Computed values

second transition state in the aqueous cleavage of the Hf-N bond of Hf(OH)3-NH2 (a cluster model of the oxidised surface of a nitride of Hf) by HF2⁻, 3 further explicit waters, etchant at 1 mol/L, a path on which the metal first binds the new group; at this point: Hf-F forms by ωB97M-V/SMD//B3LYP-D4 -> Wiberg index for the partially formed Hf-F bond 0.12
first transition state in the aqueous cleavage of the Hf-O bond of Hf(OH)3-OY(OH)2(H2O) (a cluster model of doped or mixed HfO2) by F⁻, 3 further explicit waters, etchant at 1 mol/L, a path on which the metal first binds the new group; at this point: Hf-F forms by ωB97M-V/SMD//B3LYP-D4 -> Wiberg index for the partially formed Hf-F bond 0.08